Crystal	Space group	System	Functional	Remark	Result
an adatom of Ni on free-standing monolayer WS2 (2H) under 2% biaxial tension	-	-	r2SCAN+rVV10 + spin-orbit coupling	such values missed their lab check	(1+/0) defect level above the top of the valence band -0.17 eV; (1+/0) defect level below the bottom of the conduction band 1.60 eV; position of the +1/0 defect transition level relative to E_vac -5.96 eV
Zn on Sn's site beside a vacancy of S in free-standing monolayer 1T-SnS2	-	-	HSE	one charge is never the lowest in HSE06 (negative U); such values missed their lab check	(1+/0) defect level above the top of the valence band 0.34 eV; (1+/0) defect level below the bottom of the conduction band 2.18 eV; position of the +1/0 defect transition level relative to E_vac -7.10 eV
wurtzite AlN	-	substitutional Re impurity at the Al site, net spin 4 μB at charge 0 and 5 μB at charge -1, in a metastable form at charge 0	r²SCAN	this method missed its lab check	(0/1-) defect level above the top of the valence band 3.48 eV; (0/1-) defect level below the bottom of the conduction band 1.42 eV
tetragonal O₃SrTi	-	Ti vacancy, net spin 1 μB at charge -3 and 0 μB at charge -4	HISS	one charge is never the lowest (negative U); depends on the cell's size; the host itself traps this carrier about as well; may include a distortion of the host itself; this method missed its lab check	(3-/4-) defect level above the top of the valence band 1.01 eV; (3-/4-) defect level below the bottom of the conduction band 3.05 eV
an extra Ag atom in amorphous AlN	-	mean over cells' lowest sites	r²SCAN	not checked against measurements; a learned potential made the glass	(1+/1-) defect level above the top of the valence band 1.82 eV
4H-SiC	P63mc	Ti on Si's site next to a vacancy of Si, in its lowest form at each charge	r²SCAN	not checked against measurements	(2-/3-) defect level above the top of the valence band 2.35 eV; pressure coefficient of the (-2/-3) transition level relative to the valence band maximum 2 meV/GPa; d[EC − ε(-2/-3)]/dP 0 meV/GPa
diamond cubic Si	-	Au–Mn complex (Au_Si–Mnᵢ), in its lowest form at each charge	HSE	-	(1+/0) defect level above the top of the valence band 0.48 eV; pressure coefficient of the (+1/0) transition level relative to the valence band maximum 1 meV/GPa; d[EC − ε(+1/0)]/dP -18 meV/GPa
rock salt MgO	-	B–Ti complex (B_Mg–Ti_Mg), in its lowest form at each charge	DD-r2SCAN	not checked against measurements	(3+/2+) defect level above the top of the valence band 3.80 eV; pressure coefficient of the (+3/+2) transition level relative to the valence band maximum -5 meV/GPa; d[EC − ε(+3/+2)]/dP 69 meV/GPa
Al adatom on free-standing monolayer SnSe (puckered)	-	-	rev-vdW-DF2	a carrier spreads over the cell; one charge is never the lowest in HSE06 (negative U); its spin or shape changed in this method; such values missed their lab check	(1+/0) defect level above the top of the valence band 0.82 eV; (1+/0) defect level below the bottom of the conduction band 0.19 eV; position of the +1/0 defect transition level relative to E_vac -3.72 eV; (0/1-) defect level above the top of the valence band 1.07 eV; (0/1-) defect level below the bottom of the conduction band -0.05 eV; position of the 0/-1 defect transition level relative to E_vac -3.47 eV
amorphous La₂O₃ with one added Ge atom	-	mean over cells' lowest sites	r2SCAN+rVV10 on r2SCAN geometries	not checked against measurements; a learned potential made the glass	(4+/2+) defect level above the top of the valence band 1.59 eV
YAG (Al₅O₁₂Y₃)	-	substitutional Cr impurity at the Al site, on the 16a site with 6 O neighbours at a mean 1.92 Å	HSE	less sure for a partly filled d or f shell; a charge may not be stable; the host's gap may be too narrow; this method missed its lab check	(2+/1+) defect level above the top of the valence band 0.20 eV; (2+/1+) defect level below the bottom of the conduction band 6.09 eV
Ge-I	-	As-vacancy complex (As_Ge–V_Ge), in its lowest form at each charge	DD-r2SCAN	the spin is unsure	(1-/2-) defect level above the top of the valence band 0.41 eV; pressure coefficient of the (-1/-2) transition level relative to the valence band maximum -1 meV/GPa; d[EC − ε(-1/-2)]/dP 50 meV/GPa